Task: estimate the GGA-PBEsol result for In4AsSb3 [I-42m].
Answer: average volume per atom 33.0 A^3/atom

Q: What does GGA-PBEsol give for Sc4Pt2Ag(0001) surface [R-3m, No. 166] (14.8 Å thin film)?
A: The density of electronic states g(E) within roughly 0.2 eV on either side of the Fermi level is 0.798 states/eV per atom.

Task: estimate the HSE result for Cr substituting for V in Mg3VO4 [Cmmm] (1 in 4).
Answer: a 5.979 angstrom, b 8.573 angstrom, cell length c 2.964 angstrom, mean distance between the dopant and its 6 nearest neighbours 2.160 angstrom and volume change per atom 0.460 %

Q: What does HSE give for the neutral point defect Ar_i in RbHgBiBr6 [P312, No. 149] (relative to the pure elements, supercell of 27 atoms) (remark: doubtful: it includes the strain energy of another functional's geometry)?
A: The formation enthalpy is 0.50 eV.

Q: What does PET-OMAD-S (machine-learned potential) give for Pd3C [P6322]?
A: The bulk modulus B is 206 GPa.

Q: What does GGA-PBEsol give for the (10-11) surface of Pt2CuIn4 [R-3m] (7.4 Å film)?
A: The density of electronic states g(E) within roughly 0.2 eV on either side of the Fermi level is 0.432 states/eV per atom.

Q: What does GGA-PBEsol give for TaNb2Mo3(010) surface [Cmmm, No. 65] (9.2 Å thin film)?
A: The surface energy σ is 2.73 J m-2.

Q: What does PET-OMat-S (machine-learned potential) give for Na9Li6Mg [R3m, No. 160] (closely spaced dopants) (remark: doubtful: the cells may differ in a second way, such as a distortion that only some of them made, so their differences needn't come from the stated change)?
A: The pair association energy (negative favors association) is -0.242 eV.

Q: What does MACE-MPA-0 (machine-learned potential) give for the point defect Gd_Sr in distrontium cuprate [Immm, No. 71] (substitution level 1/10)?
A: The substitutional energy is -1.77 eV.

Task: estimate the MACE-MPA-0 (machine-learned potential) result for the point defect Cr_Pt in Cu3Au-type VPt3 (substitution level 1/24).
Answer: substitutional energy 0.21 eV

Task: estimate the DFT-LDA result for RbScTe2(11-20) surface [R-3m, No. 166] (10.6 Å thin film).
Answer: E_vac − E_CBM 3.40 eV

Task: estimate the r²SCAN result for the neutral point defect V_Hg in CsNaHgTe2 [C2/m, No. 12] (30-atom supercell) (remark: doubtful: the cell, or its vacuum, may be too small for this result).
Answer: average displacement of first-nearest-neighbor atoms away from the defect site 0.609 angstrom and largest host-atom relaxation distance 0.789 angstrom

Q: What does MVS give for Sc5N4 [R-3m]?
A: The density of electronic states g(E) within roughly 0.4 eV on either side of the Fermi level is 0.306 states/eV per atom.

Task: estimate the HSE result for the point defect As_Sn (site 3 of 8) in ordered Sn0.5Ge0.4375Si0.0625 [P1, No. 1] (substitution level 1/16).
Answer: density of electronic states g(E) within roughly 0.4 eV on either side of the Fermi level 0.139 states/eV per atom

Q: What does r²SCAN give for ScHfZrAl3 [Imm2, No. 44]?
A: The average distance from Hf to its 12 nearest neighbors is 2.990 angstrom.

Task: estimate the TM result for the neutral point defect C_i in Ir3Pt [I4/mmm, No. 139] (32-atom supercell).
Answer: density of electronic states g(E) within roughly 0.4 eV on either side of the Fermi level 1.069 states/eV per atom

Task: estimate the r²SCAN result for InSeO3F [P21/m, No. 11].
Answer: calculated largest gap near EF 3.541 eV and calculated electronic gap between occupied and empty levels 3.541 eV

Task: estimate the HSE06+D3(BJ) result for the point defect As_S (site 8 of 8) in Hf2ZrTiS8 [P1, No. 1] (substitution level 1/16) (remark: doubtful: it includes the strain energy of another functional's geometry).
Answer: substitutional energy 3.17 eV

Q: What does HISS give for a (001)-oriented film of HfZrCuSi4 (approximately 7 Å thick, indexed in the unit cell of the ordered structure)?
A: The WF is 4.32 eV.

Task: estimate the r²SCAN result for the neutral point defect H_i in Y2Pt2Pd4B [I4/mmm, No. 139] (relative to the pure elements, supercell of 36 atoms).
Answer: formation enthalpy 0.75 eV

Task: estimate the PBEsol+DMFT result for a neutral F vacancy in KMnF2Cl2 [C2/m] (24-atom cell) (remark: not the ground state).
Answer: largest long-lived d-shell local moment in the paramagnetic state 4.852 Bohr magnetons and largest instantaneous d-shell magnetic moment 4.867 Bohr magnetons

Q: What does MACE-MPA-0 (machine-learned potential) give for Pd3PtNi6 [Pm, No. 6]?
A: The average volume per atom is 12.9 A^3/atom.

Task: estimate the HSE result for S substituting for Se in NiCo2Se4 [I41/amd] (1 in 16).
Answer: density of electronic states g(E) within roughly 0.4 eV on either side of the Fermi level 0.380 states/eV per atom

Task: estimate the MACE-MPA-0 (machine-learned potential) result for AgSeO3 [P21/m] (remark: doubtful: it includes the strain energy of another functional's geometry).
Answer: formation enthalpy -0.57 eV/atom

Q: What does vdW-DF2 give for a (110)-oriented film of Y4PtIn3 (thickness ≈ 10 Å, indices referred to the ordered cell, Lu substituted for the outermost Y)?
A: The density of electronic states g(E) within roughly 0.2 eV on either side of the Fermi level is 0.796 states/eV per atom.

Task: estimate the GGA-PBEsol result for AgPb2ClBr4(100) surface [C2/m, No. 12] (17.8 Å thin film).
Answer: calculated smallest valence-to-conduction band gap at the same k-point 1.961 eV

Q: What does HISS give for Ba2Rh3PdSb4 [P-4m2]?
A: The density of electronic states g(E) within roughly 0.4 eV on either side of the Fermi level is 0.424 states/eV per atom.

Q: What does r²SCAN give for Ti2Bi [I4/mmm, No. 139]?
A: The density of electronic states g(E) within roughly 0.2 eV on either side of the Fermi level is 1.048 states/eV per atom.

Task: estimate the HSEsol result for MnIr4(001) surface [I4/m, No. 87] (5.7 Å thin film) (remark: not the ground state).
Answer: total magnetic moment per atom 0.52 μB/atom

Task: estimate the DFT-LDA result for Sc4Co [I4/m] (remark: without LO-TO splitting).
Answer: highest-frequency Γ mode without LO–TO splitting 250 1/cm

Task: estimate the r²SCAN result for GdRu4Sn6(001) surface [I-42m, No. 121] (9.8 Å thin film).
Answer: WF 4.77 eV

Q: What does r²SCAN give for the neutral point defect Ga_Zn (4-fold site) in Ca2Zn3Ga4Si [P-4m2, No. 115] (30-atom supercell)?
A: The average displacement of first-nearest-neighbor atoms away from the defect site is 0.023 angstrom and the largest host-atom relaxation distance is 0.056 angstrom.